Calculations on KY₃Te₄ (011̄5) (R3̄m) with r2SCAN+rVV10 yield an E_surf of 0.6 J/m2.